formula & space group & theory & remark & maximum zone-center phonon frequency (no LO-TO splitting) [1/cm] \\
\hline
FeSn2 & #70 & PET-OMat-S (machine-learned potential) & without LO-TO splitting & 214 \\
Ti3TaIn2C2 & #156 & HSE06 & without LO-TO splitting & 666 \\
Mo7Co & Im-3m & PBEsol & without LO-TO splitting & 278 \\
SrNiSn2Ge & I4mm & PBEsol & without LO-TO splitting & 253 \\